Simulation summary

| compound | space group | theory | small-sphere absorption in water over the 400–700 nm range [μm²/μm³] | small-sphere absorption in water over the 700–1350 nm range [μm²/μm³] |
|---|---|---|---|---|
| GePdPt14 | Cmmm, No. 65 | r²SCAN | 14 | 2.0 |
| MgRh5Sc2Si2 | P4/mbm, No. 127 | r²SCAN | 18 | 4.3 |
| AlCuGaSr | R3m, No. 160 | r²SCAN | 20 | 7.6 |
| HfMgRhRu | F-43m, No. 216 | r²SCAN | 18 | 6.3 |
| AgRhZn2 | P4/mmm, No. 123 | r²SCAN | 25 | 5.8 |
| Cu3PtZn4 | Pmma, No. 51 | r²SCAN | 28 | 1.8 |
| LaSc2Ir9 | R-3m | r²SCAN | 11 | 2.9 |
| GaLi2Pt | F-43m, No. 216 | r²SCAN | 34 | 2.2 |
| Ti3Co4In | R-3m | r²SCAN | 8.1 | 3.2 |
| ScV2Al20 | Fd-3m | r²SCAN | 9.6 | 2.7 |
| CuPdTi | Pnma, No. 62 | r²SCAN | 10 | 4.6 |
| B4EuIr4 | P4_2/n, No. 86 | r²SCAN | 12 | 5.1 |
| ZrMnGa | Imma | r²SCAN | 16 | 6.0 |
| Al6Ga2Mn | P-62m, No. 189 | r²SCAN | 5.1 | 2.2 |
| Cr2MnSnN | P4/mmm | r²SCAN | 17 | 5.5 |
| Cu9LaNi3 | C2/m, No. 12 | r²SCAN | 17 | 4.7 |
| AgAu2Zn2 | P4/mbm, No. 127 | r²SCAN | 15 | 3.5 |
| La2Pt4Sr3Zn2 | P-3m1, No. 164 | r²SCAN+rVV10 | 29 | 7.4 |
| VRhIr4 | Cmmm | r²SCAN | 6.5 | 2.2 |
| GeNb3Ru4 | R-3m, No. 166 | r²SCAN | 7.3 | 3.2 |
| ErGe2Ru2 | I4/mmm, No. 139 | r²SCAN | 17 | 8.2 |
| Ge4La2Rh3Ru | P-4m2, No. 115 | r²SCAN | 17 | 7.0 |
| Mo4NbSc | F-43m, No. 216 | r²SCAN | 8.4 | 2.3 |
| HfNb2Ta | P4/mmm, No. 123 | r²SCAN | 18 | 3.3 |
| AgAu2Y3 | P4/mmm, No. 123 | r²SCAN | 32 | 6.5 |
| YSc2Ru | Immm | r²SCAN | 16 | 6.3 |
| Ba6Ni25S27 | Pm-3m, No. 221 | r²SCAN | 29 | 11 |
| NdPtSb | P6_3mc, No. 186 | r²SCAN | 16 | 3.4 |
| LiMgPtSn | F-43m, No. 216 | r²SCAN | 23 | 6.3 |
| PtRhZn6 | Fmmm, No. 69 | r²SCAN | 17 | 3.7 |
| AuGa4Pt3Y2 | P-4m2, No. 115 | r²SCAN | 26 | 4.9 |
| As2La3N3Ni2 | I4/mmm, No. 139 | r²SCAN | 11 | 11 |